{"compound": "SnSi4C3Ge2", "space_group": "P3m1", "system": "neutral Si-on-Ge antisite (3-fold site), 30-atom cell, from the pure elements", "method": "SCAN", "remark": "doubtful: it includes the strain energy of another functional's geometry", "formation enthalpy [eV]": -0.26}
{"compound": "aurostibite (gold diantimonide)", "system": "neutral Sb monovacancy (V_Sb), 24-atom cell, Au-rich", "method": "RPBE", "remark": "doubtful: it includes the strain energy of another functional's geometry", "formation enthalpy [eV]": 1.00}